{"compound": "atomic H adsorbed on Si-terminated IrSi(011) (axes b < a < c) precovered with 5.7 F per nm²", "system": "1.57 nm² cell", "method": "RPBE//rev-vdW-DF2", "remark": "the same calculation in rev-vdW-DF2 missed its lab check on clean surfaces; the surface itself rearranges; an adsorbed state may be short-lived; the layer has a lower arrangement that the search missed", "formation energy referenced to gas-phase H2 [eV]": -0.52, "change in adsorbate binding energy from the clean surface (positive = weakened, negative = strengthened) [eV]": -0.29}
{"compound": "SiFI/MoSi2(110) (tetragonal phase, Mo/Si-terminated)", "method": "RPBE//rev-vdW-DF2", "remark": "the same calculation in rev-vdW-DF2 missed its lab check; some starts fell apart, so it may be short-lived", "formation energy relative to HF(g), SiH4(g), HI(g) and H2(g) [eV]": -2.24}
{"compound": "an Al vacancy near the interface of Si3N4 on the polar faces of Al0.25Ga0.75N", "system": "5.8 Å into the Al0.25Ga0.75N from interface 1, the metal face, (0001), of Al0.25Ga0.75N against Si3N4, at a site bonded to 4 N, Fermi level at the VBM of Al0.25Ga0.75N, against fcc Al", "method": "r2SCAN", "remark": "one site in one model; not converged with the cell's size; not checked against measurements", "formation energy, charge state -3 [eV]": 13.39}
{"compound": "In replacing Al near the interface of an amorphous Al2O3 layer on amorphous InGaZn4O7", "system": "5.1 Å into the amorphous Al2O3 from interface 2, at a site bonded to 5 O, Fermi level at the VBM of amorphous InGaZn4O7, against tetragonal In and fcc Al", "method": "HISS", "remark": "one site in one model; a hybrid's energy for a metal is a doubtful reference; not checked against measurements", "formation energy, charge state 0 [eV]": 4.33}
{"compound": "N on O's site in amorphous Ga-Zn oxide (Ga:Zn = 1:2)", "system": "at an O site originally bonded to Ga at 1.77 Å, Zn at 1.90 Å, Zn at 1.96 Å, Fermi level at the conduction band minimum, against ½N2 and ½O2", "method": "DD-PBE0", "remark": "a learned potential made the glass; not checked against measurements, and a related check on crystals missed; one site in one model", "formation energy of the defect in the +1 charge state [eV]": 6.07, "formation energy of the defect in the -1 charge state [eV]": 3.37}
{"compound": "In on Hf's site near the interface of amorphous HfO2 on amorphous InGa3Zn2O8", "system": "1.4 Å into the amorphous HfO2 from interface 2, at a site bonded to 6 O, Fermi level at the VBM of amorphous InGa3Zn2O8, against tetragonal In and hcp Hf", "method": "HSE06", "remark": "one site in one model; not converged with the cell's size; a hybrid's energy for a metal is a doubtful reference; not checked against measurements", "formation energy, charge state +1 [eV]": 6.43}
{"compound": "ring fragment cyclo[C(CH)CCHCHCH] adsorbed on the Al-terminated Ni2Al3(10-11) facet", "method": "RPBE//rev-vdW-DF2", "remark": "the same calculation in rev-vdW-DF2 missed its lab check", "formation energy referenced to gas-phase CH4 and H2 [eV]": 7.73}
{"compound": "SiH3SiH2 adsorbed on Nb-precovered (16.9 nm⁻²) Si-terminated NbSi2(10-12)", "system": "A = 1.53 nm²", "method": "rev-vdW-DF2", "remark": "this method missed its lab check on clean surfaces; the surface itself rearranges; the layer rearranges into a lower form than its reference; an adsorbed state may be short-lived; the layer is metastable", "formation energy referenced to gas-phase SiH4 and H2 [eV]": -2.84}
{"compound": "atomic H on the (100) facet of CoSi terminated by both Co and Si, precovered with 4.3 PF3 per square nanometre", "system": "A = 1.17 nm²", "method": "RPBE//rev-vdW-DF2", "remark": "the same calculation in rev-vdW-DF2 missed its lab check on clean surfaces", "formation energy referenced to gas-phase H2 [eV]": -0.06, "change in adsorbate binding energy from the clean surface (positive = weakened, negative = strengthened) [eV]": 0.05}
{"compound": "CH3C(O)CHC(CH2)O adsorbed on Rh(100)", "method": "rev-vdW-DF2", "remark": "this method missed its lab check", "formation energy relative to CH4(g), H2O(g) and H2(g) [eV]": 3.81}
{"compound": "CH3C(CH2)NCHCHNC(CH3)CH3 adsorbed on Al-terminated NiAl(100)", "method": "optB88-vdW//rev-vdW-DF2", "remark": "the same calculation in rev-vdW-DF2 missed its lab check", "formation energy relative to CH4(g), NH3(g) and H2(g) [eV]": 4.55}
{"compound": "SiFI2 adsorbed on Si-terminated ZrSi2(021) (axes c < a < b)", "method": "r2SCAN+rVV10//rev-vdW-DF2", "remark": "the same calculation in rev-vdW-DF2 missed its lab check", "formation energy relative to HF(g), SiH4(g), HI(g) and H2(g) [eV]": -3.99}
{"compound": "an O vacancy near the interface of HfO2/SiO2 on Si(001)", "system": "0.8 Å into the amorphous SiO2 from interface 3, the second interface of SiO2 with HfO2, at a site bonded to 2 Hf + 1 Si, Fermi level at the VBM of Si, against O2 molecules", "method": "HSE06", "remark": "one site in one model; not converged with the cell's size; not checked against measurements", "formation energy, charge state +2 [eV]": 5.47}
{"compound": "SiH2I adsorbed on Si-terminated PtSi(011) (axes b < a < c) precovered with 15.8 Si per nm²", "system": "1.58 nm² cell", "method": "rev-vdW-DF2", "remark": "this method missed its lab check on clean surfaces; the surface itself rearranges; the layer rearranges into a lower form than its reference; the search may have missed a lower arrangement of the layer", "formation energy relative to SiH4(g), HI(g) and H2(g) [eV]": -1.69, "change in adsorbate binding energy from the clean surface (positive = weakened, negative = strengthened) [eV]": 0.10}
{"compound": "a W vacancy near the interface of amorphous HfO2 on monolayer WSe2", "system": "3.2 Å into the monolayer WSe2 from interface 2, at a site bonded to 6 Se, Fermi level at the VBM of monolayer WSe2, against bcc W", "method": "r2SCAN+rVV10", "remark": "one site in one model; the carrier is trapped on other atoms nearby; not converged with the cell's size; not checked against measurements", "formation energy, charge state -3 [eV]": 6.81, "formation energy, charge state -4 [eV]": 7.96}
{"compound": "CH adsorbed on a MnP-type RhSi(011) slab (axes b < a < c), Si-terminated and precovered with 12.6 Si per nm²", "system": "A = 1.58 nm²", "method": "rev-vdW-DF2", "remark": "this method missed its lab check on clean surfaces; the search may have missed a lower arrangement of the layer", "formation energy referenced to gas-phase CH4 and H2 [eV]": 0.12, "change in adsorbate binding energy from the clean surface (positive = weakened, negative = strengthened) [eV]": -1.85}
{"compound": "RuO(cymene) adsorbed on Ru(10-15) precovered with 8.9 O per nm²", "system": "1.69 nm² cell, cymene: p-cymene", "method": "rev-vdW-DF2", "remark": "this method missed its lab check on clean surfaces; the layer rearranges into a higher form than its reference, and a lower one may exist; the layer has a lower arrangement that the search missed; the search may have missed a lower arrangement of the layer", "formation energy ΔEf with respect to solid ruthenium and gaseous CH4, H2O and H2 [eV]": 7.27}
{"compound": "SiH2 adsorbed on O-precovered (5.9 nm⁻²) Si-terminated Mo3Si(110)", "system": "A = 1.35 nm²", "method": "r2SCAN+rVV10//rev-vdW-DF2", "remark": "the same calculation in rev-vdW-DF2 missed its lab check on clean surfaces; the layer rearranges into a higher form than its reference, and a lower one may exist", "formation energy referenced to gas-phase SiH4 and H2 [eV]": -0.99, "change in adsorbate binding energy from the clean surface (positive = weakened, negative = strengthened) [eV]": 0.05}
{"compound": "amorphous indium gallium oxide (1:5 In:Ga) with one O replaced by F", "system": "O site with O–Ga bonds of 1.84, 1.84 and 1.92 Å before defect formation, εF at the CBM, μ = ½E(F2) and ½E(O2)", "method": "HISS", "remark": "a learned potential made the glass; not checked against measurements; one site in one model; it settled at another place or with other bonds; includes a lasting rearrangement of the glass", "formation energy of the defect in the +1 charge state [eV]": 0.44}
{"compound": "Zr(CH3CH(CH2)CH3)Cl3 adsorbed on Al-terminated D023-ZrAl3(110)", "method": "optB88-vdW//rev-vdW-DF2", "remark": "the same calculation in rev-vdW-DF2 missed its lab check", "formation energy ΔEf with respect to solid zirconium and gaseous CH4, HCl and H2 [eV]": -4.28}
{"compound": "CH3C(CH3)CH3 adsorbed on the silicon-terminated (112) face of tetragonal WSi2 already covered with 7.2 nitrogen atoms per square nanometer", "system": "A = 1.24 nm²", "method": "RPBE//rev-vdW-DF2", "remark": "the same calculation in rev-vdW-DF2 missed its lab check on clean surfaces; the surface itself rearranges", "formation energy referenced to gas-phase CH4 and H2 [eV]": 2.55, "change in adsorbate binding energy from the clean surface (positive = weakened, negative = strengthened) [eV]": 0.03}
{"compound": "an O vacancy near the interface of HfO2 on Ge(001)", "system": "2.3 Å into the amorphous HfO2 from interface 2, the lower (001) face of Ge against HfO2, at a site bonded to 3 Hf, Fermi level at the VBM of Ge, against O2 molecules", "method": "HISS", "remark": "one site in one model; a lower structure may be missing; not checked against measurements", "formation energy, charge state +2 [eV]": 1.25}
{"compound": "Ge on Si's site near the interface of SiO2 on Si0.75Ge0.25(001) strained to Si", "system": "5.5 Å into the amorphous SiO2 from interface 2, at a site bonded to 4 O, Fermi level at the VBM of Si0.75Ge0.25, against Ge and Si", "method": "r2SCAN", "remark": "one site in one model; not checked against measurements", "formation energy, charge state 0 [eV]": 3.81}
{"compound": "CCHCHCHCC adsorbed on Ir(111) precovered with 3.9 N per nm²", "system": "1.03 nm² cell", "method": "optB88-vdW//rev-vdW-DF2", "remark": "the same calculation in rev-vdW-DF2 missed its lab check on clean surfaces", "formation energy referenced to gas-phase CH4 and H2 [eV]": 7.26, "change in adsorbate binding energy from the clean surface (positive = weakened, negative = strengthened) [eV]": 0.92}